Simulation summary

With r2SCAN+rVV10, we obtain for TiTl2Br6 (space group No. 128) a volumetric mass density of 5.81 g/cm^3, a signed distance to the hull of all other phases (positive above) of -49 meV per atom and an atomisation energy per atom of 3.27 eV per atom.
Calculations on FeMnCsS3 (space group No. 20) with r2SCAN+rVV10 yield an E_f of -1.1 eV per atom.
Calculations on CsLiCd2Te3 (space group P2221) with r2SCAN+rVV10 yield a volume per atom of 34 Å^3/atom.
With r2SCAN+U, we obtain for RuCrF7 (space group No. 4) an E_f of -2.4 eV per atom.